| crystal | symmetry | method | remark | formation energy from the elements [eV/atom] |
|---|---|---|---|---|
| CaFeRhP2 | C2, no. 5 | r²SCAN-L | doubtful: it includes the strain energy of another functional's geometry | -0.87 |